Simulation summary

* Ba2Pb(AsO4)2 (R-3m): r2SCAN V_zz at the As nucleus -2.71 ×10²¹ V/m², As quadrupolar asymmetry parameter η_Q 0.00, As quadrupolar coupling magnitude 20.4 MHz, highest ν_NQR(As) 10.2 MHz